Simulation summary

| Compound | System | Functional | Remark | Result |
|---|---|---|---|---|
| amorphous In-Ga-Zn oxide (In:Ga:Zn = 1:4:1) | O atom (bonded to 1 In, 2 Ga and 1 Zn; 3.91 Å from the defect) at an O vacancy holding two H (charge 0; as two H on metals; the missing O was bonded to 1 In, 1 Ga and 1 Zn; nearest metals Ga at 1.7 Å, Zn at 2.1 Å, In at 2.3 Å, Ga at 3.3 Å and Ga at 3.7 Å) | DFT-r2SCAN | not checked against measurements; a learned potential made the glass; with the core hole its sign may differ | initial-state oxygen 1s core-electron binding energy minus its mean value in the film without defects 0.38 eV; initial-state ΔBE(O 1s) vs. the same atom without the defect 0.04 eV |
| amorphous Ga-Zn oxide (Ga:Zn = 1:1) | O atom (bonded to 1 Ga and 2 Zn; 3.15 Å from the defect) at an O vacancy (charge 0; the missing O was bonded to 2 Ga and 1 Zn; nearest metals Zn at 1.4 Å, Ga at 1.7 Å, Ga at 3.0 Å, Ga at 3.1 Å and Ga at 3.4 Å) | DFT-r2SCAN | not checked against measurements; a learned potential made the glass; with the core hole its sign may differ | initial-state oxygen 1s core-electron binding energy minus its mean value in the film without defects -0.76 eV; initial-state ΔBE(O 1s) vs. the same atom without the defect -0.11 eV |
| non-crystalline In–Ga–Zn oxide with [In]:[Ga]:[Zn] = 5:1:6 | O atom (bonded to 1 In, 1 Ga and 2 Zn; 3.03 Å from the defect) at an O vacancy holding two H (charge 0; as two H on metals; the missing O was bonded to 4 Zn; nearest metals Zn at 1.9 Å, Zn at 1.9 Å, Zn at 1.9 Å, Zn at 2.2 Å and Ga at 3.5 Å) | DFT-r2SCAN | not checked against measurements; a learned potential made the glass; with the core hole its sign may differ | initial-state oxygen 1s core-electron binding energy minus its mean value in the film without defects 0.32 eV; initial-state ΔBE(O 1s) vs. the same atom without the defect -0.13 eV |
| a-InZnO (In:Zn = 1:5) | O atom (bonded to 1 In and 3 Zn; 2.68 Å from the defect) at an O vacancy holding one H (charge -1; as H on metal; the missing O was bonded to 1 In and 3 Zn; nearest metals Zn at 1.6 Å, Zn at 1.9 Å, In at 2.1 Å, Zn at 2.5 Å and Zn at 3.1 Å) | DFT-r2SCAN | not checked against measurements; a learned potential made the glass; it may ionize in a larger cell; metals trap two of the electrons, and in HSE06 such forms are almost never as stable as charge +1; without the cell's charged background, about 0.2 eV higher per unit of positive charge; with the core hole its sign may differ | initial-state oxygen 1s core-electron binding energy minus its mean value in the film without defects -0.05 eV; initial-state ΔBE(O 1s) vs. the same atom without the defect -0.29 eV |
| non-crystalline In–Ga–Zn oxide with [In]:[Ga]:[Zn] = 1:1:4 | O atom (bonded to 4 Zn; 3.03 Å from the defect) at an O vacancy (charge 0; the missing O was bonded to 4 Zn; nearest metals Zn at 1.6 Å, Zn at 1.7 Å, Zn at 1.8 Å, Zn at 1.8 Å and Ga at 3.5 Å) | DFT-r2SCAN | not checked against measurements; a learned potential made the glass; with the core hole its sign may differ | initial-state oxygen 1s core-electron binding energy minus its mean value in the film without defects -0.46 eV; initial-state ΔBE(O 1s) vs. the same atom without the defect 0.05 eV |
| non-crystalline In–Ga–Zn oxide with [In]:[Ga]:[Zn] = 2:1:1 | O atom (bonded to 1 In, 1 Ga and 2 Zn; 2.40 Å from the defect) at an O vacancy holding one H (charge -1; as H on metal; the missing O was bonded to 1 In, 1 Ga and 1 Zn; nearest metals Ga at 1.5 Å, In at 1.9 Å, Zn at 2.4 Å, Ga at 3.4 Å and Ga at 3.6 Å) | DFT-r2SCAN | not checked against measurements; a learned potential made the glass; it may ionize in a larger cell; metals trap two of the electrons, and in HSE06 such forms are almost never as stable as charge +1; without the cell's charged background, about 0.2 eV higher per unit of positive charge; with the core hole its sign may differ | initial-state oxygen 1s core-electron binding energy minus its mean value in the film without defects -0.33 eV; initial-state ΔBE(O 1s) vs. the same atom without the defect -0.24 eV |
| a-InZnO (In:Zn = 1:2) | O atom (bonded to 3 In and 1 Zn; 2.34 Å from the defect) at interstitial H (charge -1; as H on metal; nearest metals Zn at 1.7 Å, Zn at 2.0 Å, In at 2.0 Å, In at 2.8 Å and Zn at 3.3 Å) | DFT-r2SCAN | not checked against measurements; a learned potential made the glass; it may ionize in a larger cell; usually not the lowest form at this charge; without the cell's charged background, about 0.2 eV higher per unit of positive charge; with the core hole its sign may differ | initial-state oxygen 1s core-electron binding energy minus its mean value in the film without defects -0.70 eV; initial-state ΔBE(O 1s) vs. the same atom without the defect -0.53 eV |
| non-crystalline In–Ga–Zn oxide with [In]:[Ga]:[Zn] = 10:1:1 | O atom (bonded to 3 In; to 4 In without the defect; 3.25 Å from the defect) at an O vacancy holding one H (charge -1; as H on metal; the missing O was bonded to 3 In; nearest metals In at 1.8 Å, In at 2.2 Å, In at 2.2 Å, In at 2.9 Å and In at 3.6 Å) | DFT-r2SCAN | not checked against measurements; a learned potential made the glass; it may ionize in a larger cell; metals trap two of the electrons, and in HSE06 such forms are almost never as stable as charge +1; without the cell's charged background, about 0.2 eV higher per unit of positive charge; with the core hole its sign may differ | initial-state oxygen 1s core-electron binding energy minus its mean value in the film without defects -0.59 eV; initial-state ΔBE(O 1s) vs. the same atom without the defect -0.33 eV |
| amorphous Ga2O3 (a-Ga2O3) | O atom (bonded to 3 Ga; 2.52 Å from the defect) at interstitial H (charge -1; as H on metal; nearest metals Ga at 1.6 Å, Ga at 2.3 Å, Ga at 3.0 Å, Ga at 3.1 Å and Ga at 3.2 Å) | DFT-r2SCAN | not checked against measurements; a learned potential made the glass; usually not the lowest form at this charge; without the cell's charged background, about 0.2 eV higher per unit of positive charge; with the core hole its sign may differ | initial-state oxygen 1s core-electron binding energy minus its mean value in the film without defects -0.15 eV; initial-state ΔBE(O 1s) vs. the same atom without the defect -0.07 eV |
| non-crystalline In–Ga–Zn oxide with [In]:[Ga]:[Zn] = 1:2:1 | O atom (bonded to 2 Ga and 2 Zn; 3.97 Å from the defect) at an O vacancy holding two H (charge 0; as two H on metals; the missing O was bonded to 1 In, 1 Ga and 1 Zn; nearest metals Zn at 1.8 Å, Ga at 2.1 Å, In at 2.6 Å, Ga at 3.1 Å and Ga at 3.2 Å) | DFT-r2SCAN | not checked against measurements; a learned potential made the glass; with the core hole its sign may differ | initial-state oxygen 1s core-electron binding energy minus its mean value in the film without defects 0.64 eV; initial-state ΔBE(O 1s) vs. the same atom without the defect -0.12 eV |
| non-crystalline In–Ga–Zn oxide with [In]:[Ga]:[Zn] = 5:1:3 | O atom (bonded to 3 In and 1 Zn; 3.86 Å from the defect) at interstitial H (charge +1; as a hydroxyl; nearest metals Zn at 2.4 Å, Zn at 2.5 Å, Zn at 2.5 Å, In at 2.6 Å and In at 2.7 Å) | DFT-r2SCAN | not checked against measurements; a learned potential made the glass; the structure isn't a minimum in HSE06; includes a lasting rearrangement of the glass; without the cell's charged background, about 0.2 eV higher per unit of positive charge; with the core hole its sign may differ | initial-state oxygen 1s core-electron binding energy minus its mean value in the film without defects 0.05 eV; initial-state ΔBE(O 1s) vs. the same atom without the defect -0.10 eV |
| a-InGaO (In:Ga = 1:2) | O atom (bonded to 2 In and 2 Ga; 2.97 Å from the defect) at an O vacancy holding one H (charge -1; as H on metal; the missing O was bonded to 3 Ga; nearest metals Ga at 1.9 Å, Ga at 2.1 Å, Ga at 2.4 Å, Ga at 2.7 Å and Ga at 3.4 Å) | DFT-r2SCAN | not checked against measurements; a learned potential made the glass; it may ionize in a larger cell; metals trap two of the electrons, and in HSE06 such forms are almost never as stable as charge +1; without the cell's charged background, about 0.2 eV higher per unit of positive charge; with the core hole its sign may differ | initial-state oxygen 1s core-electron binding energy minus its mean value in the film without defects -0.15 eV; initial-state ΔBE(O 1s) vs. the same atom without the defect -0.39 eV |
| amorphous InGaZnO4 (a-InGaZnO4) | O atom (bonded to 1 In, 1 Ga and 2 Zn; 2.97 Å from the defect) at an O vacancy with one H 3.4 Å away (charge -1; as H on metal; the missing O was bonded to 3 In and 1 Ga; the metals nearest to the vacant site are Ga at 1.5 Å, Zn at 1.9 Å, Ga at 2.2 Å, Zn at 3.2 Å and Ga at 3.3 Å) | DFT-r2SCAN | not checked against measurements; a learned potential made the glass; metals trap two of the electrons, and in HSE06 such forms are almost never as stable as charge +1; without the cell's charged background, about 0.2 eV higher per unit of positive charge; with the core hole its sign may differ | initial-state oxygen 1s core-electron binding energy minus its mean value in the film without defects 0.11 eV; initial-state ΔBE(O 1s) vs. the same atom without the defect 0.08 eV |
| a-GaZnO (Ga:Zn = 5:1) | O atom (neighbours Ga at 1.83 Å (which has 4 O), Ga at 1.88 Å (5 O), Zn at 2.04 Å (5 O), Ga at 2.13 Å (5 O)), quenched, defect-free, sample ID 6 | DFT-r2SCAN | not checked against measurements; a learned potential made the glass | initial-state oxygen 1s core-electron binding energy minus its mean value in the film without defects -0.02 eV |
| amorphous In-Ga-Zn oxide (In:Ga:Zn = 4:1:1) | O atom (bonded to 3 In and 1 Zn; 3.96 Å from the defect) at interstitial H (charge +1; as a hydroxyl; nearest metals Ga at 2.7 Å, In at 2.7 Å, In at 2.8 Å, In at 2.9 Å and In at 3.0 Å) | DFT-r2SCAN | not checked against measurements; a learned potential made the glass; includes a lasting rearrangement of the glass; without the cell's charged background, about 0.2 eV higher per unit of positive charge; with the core hole its sign may differ | initial-state oxygen 1s core-electron binding energy minus its mean value in the film without defects 0.03 eV; initial-state ΔBE(O 1s) vs. the same atom without the defect 0.28 eV |
| amorphous Ga-Zn oxide (Ga:Zn = 1:5) | O atom (bonded to 1 Ga and 2 Zn; 2.98 Å from the defect) (the higher in shift of 2 such) at interstitial H (charge -1; as H on metal; nearest metals Zn at 1.7 Å, Zn at 1.8 Å, Zn at 2.8 Å, Zn at 3.3 Å and Zn at 3.4 Å) | DFT-r2SCAN | not checked against measurements; a learned potential made the glass; usually not the lowest form at this charge; without the cell's charged background, about 0.2 eV higher per unit of positive charge; with the core hole its sign may differ | initial-state oxygen 1s core-electron binding energy minus its mean value in the film without defects -0.32 eV; initial-state ΔBE(O 1s) vs. the same atom without the defect -0.08 eV |